DFT results

MgCd4O5 (space group I-4), neutral O vacancy, site 2c at 0 0.5 0.25, O-rich by r2SCAN => formation energy of the unrelaxed defect 2.57 eV, change in net magnetic moment 0.0 μB
CrB-type niobium monoboride (space group Cmcm, #63), neutral point defect V_Nb, Nb-rich chemical potentials by r2SCAN => formation energy of the unrelaxed defect 5.16 eV, change in net magnetic moment 0.0 μB
nickel titanium germanide (Ni2TiGe) (space group Fm-3m, #225), neutral point defect V_Ti, Ti-rich chemical potentials by r2SCAN => formation energy of the unrelaxed defect 2.15 eV, change in net magnetic moment 0.0 μB
orthorhombic gadolinium aluminate, neutral point defect V_Gd, Gd-rich chemical potentials by r2SCAN => formation energy of the unrelaxed defect 14.71 eV, change in net magnetic moment 10 μB
tetradymite (Bi2Te2S) (space group R-3m), neutral Te vacancy, Te-rich by r2SCAN+rVV10 => formation energy of the unrelaxed defect 2.08 eV, change in net magnetic moment 0.0 μB
YbMn2Si2 (space group I4/mmm), neutral Mn vacancy, Mn-rich by r2SCAN => formation energy of the unrelaxed defect 1.89 eV, change in net magnetic moment 3.4 μB
Heusler YAg2In, neutral point defect V_Ag, Ag-rich chemical potentials by r2SCAN => formation energy of the unrelaxed defect 0.63 eV, change in net magnetic moment 0.0 μB
IrTe2 (space group C2/m), neutral Ir vacancy, site 2a at 0 0 0, Ir-rich by r2SCAN => formation energy of the unrelaxed defect 1.48 eV, change in net magnetic moment 0.0 μB
T-lanthanum cuprate (space group I4/mmm, #139), neutral point defect V_O, O-rich growth conditions, 4c site at fractional coordinates (0, 0.5, 0) by r2SCAN (remark: Another defect let the crystal relax to a form that is 3 meV per atom lower, so the crystal is unstable at 0 K, and these numbers are for the undistorted form) => formation energy of the unrelaxed defect 3.78 eV, change in net magnetic moment 0.0 μB
titanium zinc nitride (Ti3Zn3N) (space group Fd-3m, #227), neutral point defect V_N, N-rich chemical potentials by r2SCAN => formation energy of the unrelaxed defect 4.97 eV, change in net magnetic moment 0.0 μB
lanthanum ruthenium silicide (LaRu3Si2) (space group P6/mmm, #191), neutral point defect V_Ru, Ru-rich chemical potentials by r2SCAN => formation energy of the unrelaxed defect 1.95 eV, change in net magnetic moment 0.0 μB
sulvanite (Cu3VS4), neutral point defect Vac_V, V-rich chemical potentials by r2SCAN => formation energy of the unrelaxed defect 6.56 eV, change in net magnetic moment 1 μB
chalcopyrite-ordered InGaAs2, neutral point defect V_In, In-rich chemical potentials by r2SCAN+rVV10 => formation energy of the unrelaxed defect 4.27 eV
barium lanthanum titanium oxide (Ba2LaTi3O9) (space group Cmmm, #65), neutral point defect V_Ti, Wyckoff position 4j (0, 0.17, 0.5), Ti-rich limit by r2SCAN+U => formation energy of the unrelaxed defect 8.23 eV
sodium zinc sulfide (Na2ZnS2) (space group Ibam, #72), neutral point defect V_S, S-rich chemical potentials by r2SCAN => formation energy of the unrelaxed defect 4.03 eV, change in net magnetic moment 0.0 μB
Sr3Cu2Cd2As4 (space group P-3m1), neutral Cu vacancy, Cu-rich by r2SCAN => formation energy of the unrelaxed defect 0.14 eV
Ag2HgGeS4 (space group I-42m), neutral Ag vacancy, Ag-rich by r2SCAN => formation energy of the unrelaxed defect 1.12 eV
zirconium iridium boride (ZrIr3B4) (space group P63/m, #176), neutral point defect V_Zr, Zr-rich chemical potentials by r2SCAN => formation energy of the unrelaxed defect 3.31 eV, change in net magnetic moment 0.0 μB
CuBSeS (space group Cc, #9), neutral point defect V_Se, Se-rich chemical potentials by r2SCAN (remark: ends as Cu on Se's site beside a vacancy of Cu) => formation energy of the unrelaxed defect 4.21 eV, change in net magnetic moment 0.0 μB
LaY3S6 (space group P21/m), neutral Y vacancy, site 2e at 0.44 0.25 0.33, Y-rich by r2SCAN => formation energy of the unrelaxed defect 10.00 eV
yttrium nitride (Y6N5) (space group C2/m, #12), neutral point defect V_N, Wyckoff site 4h, x = 0, y = 0.17, z = 0.5, nitrogen-rich growth by r2SCAN => formation energy of the unrelaxed defect 4.73 eV
Y5Ru2O12 (space group C2/m), neutral Ru vacancy, Ru-rich by r2SCAN => formation energy of the unrelaxed defect 8.98 eV
Zr3Al3N (space group Fd-3m), neutral Al vacancy, site 16c at 0 0 0, Al-rich by r2SCAN => formation energy of the unrelaxed defect 2.31 eV, change in net magnetic moment 0.0 μB
Ag6SiO4(SeO4) (space group I41/amd), neutral O vacancy, site 16h at 0 0.06 0.43, O-rich by r2SCAN => formation energy of the unrelaxed defect 1.38 eV, change in net magnetic moment 0.0 μB